Computed values

DFT-r2SCAN predicts that La5PdGe2 (Pbam) has an unscreened free-carrier plasma energy ħω_p of 1.62 eV, a lowest of the three principal unscreened plasma energies of 1.23 eV, a lowest plasmon energy of 12.28 eV, a plasmonic quality factor −ε$_{1}$/ε$_{2}$ at 633 nm of 0.03, a total solar absorptance of an opaque surface of 46 % and a daylight transmittance of a 10 nm film of 29 %.

DFT-r2SCAN predicts that Mn1 S5 Sr2 Y1 (Cmc2$_{1}$) has an antiferromagnetic-to-paramagnetic transition temperature of 117 K, a mean-field transition temperature T$_{MF}$ of 232 K, a Weiss constant θ of -36 K, a width of the magnon spectrum of 42 meV and a max. magnon speed of 16 km s⁻¹.

DFT-r2SCAN predicts that Co1 Y1 Zn4 (F$\bar{4}$3m) has a net magnetic moment μ of 0.00 μ_B/atom.

r2SCAN+rVV10 gives In1 Nb4 Se4 Te4 (R3m) a tellurium 5s band centre (filled states only, valence band top at zero) of -11.14 eV, a Te 5p orbital occupancy per atom of 4.3, a tellurium 5p band centre (filled states only, valence band top at zero) of -2.66 eV, a Se 4p orbital occupancy per atom of 4.3 and a selenium 4p band centre (filled states only, valence band top at zero) of -3.25 eV.

r2SCAN shifted to the HSE06 gap predicts that Bi2 Hf2 Ni4 Sb2 Zr1 (I$\bar{4}$2m) has a refractive index for 589 nm light polarised normal to the c axis of 5.26 and a refractive index n$_{c}$ at 589 nm of 5.28.

DFT-r2SCAN gives Ba2 In1 O6 Re1 (Fm$\bar{3}$m) a Ba 5d contribution to N(E$_{F}$) in states per eV per Ba atom of 0.082, an In 5s contribution to N(E$_{F}$) in states per eV per In atom of 0.001, an In 5p contribution to N(E$_{F}$) in states per eV per In atom of 0.039, a Re 5d contribution to N(E$_{F}$) in states per eV per Re atom of 2.49 and an O 2p contribution to N(E$_{F}$) in states per eV per O atom of 0.27.

DFT-r2SCAN gives Co8 Mg1 (I4/mmm) an Im ε$_{inter}$ at ħω = 3 eV of 14 and an Im ε$_{inter}$ at ħω = 5 eV of 4.9.

DFT-HSE06 gives GeTeSe (P21/m) a calculated VBM–CBM gap of 0.00 eV.